Calculated properties

Within r2SCAN+rVV10, rutile TiO$_{2}$ with 1 Y_Ti and 1 Li_i per 16-f.u. cell (lowest in energy of the arrangements tried, cell shape and volume relaxed, space group P1) (remark: not checked against measurements; the rutile cell can't hold a distortion that may lower it) is found to have an effective coordination number of Y of 5.9, a largest displacement of Y from its ideal site of 0.31 Å, a largest displacement of O from its ideal site of 0.42 Å, a mean bond length of Li of 1.931 Å, a shortest bond of Li of 1.831 Å and an effective coordination number of Li of 4.9.